DFT results

- α-YSF (P4/nmm): a learned potential, on slabs that it relaxed and DFT didn't average surface energy of the equilibrium crystal shape from slabs relaxed with a machine-learned potential rather than DFT 0.88 J/m2, fractional contribution of the dominant facet family to the Wulff surface area, using MLFF-relaxed rather than DFT-relaxed slabs 48 %, equilibrium crystal shape (ECS) flatness (slabs relaxed by ML potential, not DFT) 1.26, Wulff shape elongation (MLIP-relaxed slabs, no DFT relaxation) 1, Wulff shape sphericity (MLIP-relaxed slabs, no DFT relaxation) 0.91